Calculated properties

Q: What does LDA give for the Mo-Ir-Cu compound Mo2IrCu (space group Pmm2) (pressure: 8 GPa)?
A: The electronic density of states at the Fermi level N(EF) is 0.648 states/eV per atom and the mean Fermi velocity ⟨vF⟩ is 4.195 10⁵ m/s.

Q: What does PBE give for CSi9 (space group R3m)?
A: The electronic density of states at the Fermi level N(EF) is 0.040 states/eV per atom.

Task: estimate the PBEsol result for SnGe (space group C2/m) (+0.75% biaxial strain in the (001) plane).
Answer: electronic density of states at the Fermi level N(EF) 0.497 states/eV per atom, elastic strain energy 0.887 meV per atom and mean in-plane stress (negative in compression) 0.853 GPa

Q: What does PBE+D3(BJ) give for CdGeS2 (space group I4/mcm) (+2.25% uniaxial deformation along [001], cell otherwise fixed)?
A: The electronic density of states at the Fermi level N(EF) is 0.372 states/eV per atom, the elastic strain energy is 3.998 meV per atom and the tension-positive uniaxial stress is 2.298 GPa.

Q: What does PBE+D3(BJ) give for SnSeTe (space group P3m1) (pressure: 2 GPa)?
A: The electronic density of states at the Fermi level N(EF) is 0.488 states/eV per atom and the mean Fermi velocity ⟨vF⟩ is 6.967 10⁵ m/s.

Task: estimate the r2SCAN result for TiWAl6 (space group P4/mmm).
Answer: electronic density of states at the Fermi level N(EF) 0.278 states/eV per atom

Q: What does PBEsol give for the lead germanide PbGe (space group F-43m)?
A: The electronic density of states at the Fermi level N(EF) is 0.167 states/eV per atom and the mean Fermi velocity ⟨vF⟩ is 8.402 10⁵ m/s.

Q: What does PBE give for the Mn-Ga-Al compound Mn5Ga3Al2 (space group C2/m)?
A: The electronic density of states at the Fermi level N(EF) is 0.492 states/eV per atom, the spin polarization near EF is -33.21 % and the largest local spin magnetic moment μ_spin is 2.496 μB.

Q: What does PBE give for the molybdenum vanadium carbide MoVC2 (space group P6_3mc) (pressure: 6 GPa)?
A: The electronic density of states at the Fermi level N(EF) is 0.764 states/eV per atom.

Task: estimate the PBE result for Zr2AlN (space group P63/mmc).
Answer: electronic density of states at the Fermi level N(EF) 0.381 states/eV per atom

Task: estimate the PBE result for the Ti-Ag-Cu compound Ti2AgCu (space group P4mm) ((001) biaxial strain, ε∥ = +1.5%, ε⊥ = 0).
Answer: electronic density of states at the Fermi level N(EF) 0.638 states/eV per atom, mean Fermi velocity ⟨vF⟩ 3.579 10⁵ m/s, elastic strain energy 5.749 meV per atom and mean in-plane stress (negative in compression) 3.680 GPa

Q: What does PBE give for a two-dimensional crystal of V2O2ClBr (biaxial in-plane strain ε = +2.4%)?
A: The electronic density of states at the Fermi level N(EF) is 0.805 states/eV per atom, the spin polarization near EF is 100 %, the largest local spin magnetic moment μ_spin is 1.857 μB, the elastic strain energy is 6.488 meV per atom and the mean in-plane 2D stress (positive = tensile) is 2.251 N/m.

Q: What does PBE give for the barium strontium tantalum oxide BaSrTa2O6 (space group Amm2) (remark: doubtful)?
A: The electronic density of states at the Fermi level N(EF) is 0.256 states/eV per atom.

Q: What does LAK give for WMn (space group Cmmm) (+3.38% shear strain between [100] and [001])?
A: The electronic density of states at the Fermi level N(EF) is 0.782 states/eV per atom, the mean Fermi velocity ⟨vF⟩ is 4.627 10⁵ m/s, the spin polarization near EF is -15.37 % and the largest local spin magnetic moment μ_spin is 2.953 μB.

Task: estimate the PBEsol result for CuPdAgIn (space group F-43m).
Answer: electronic density of states at the Fermi level N(EF) 0.326 states/eV per atom, mean Fermi velocity ⟨vF⟩ 11.11 10⁵ m/s, elastic stiffness c11 134.7 GPa, elastic stiffness c12 138.9 GPa and elastic stiffness c44 65.94 GPa

Task: estimate the PBEsol result for the hafnium titanium nickel silicide HfTi2NiSi4 (space group Pm) (pressure: 20 GPa).
Answer: electronic density of states at the Fermi level N(EF) 0.437 states/eV per atom